DFT results

L12 TiCo3 (Pm-3m), (110) biaxial strain, ε = +3% | PET-OMat-S (machine-learned potential) | E(ε) − E(0): 20.78 meV per atom | mean in-plane stress σ∥ (positive = tensile): 8.940 GPa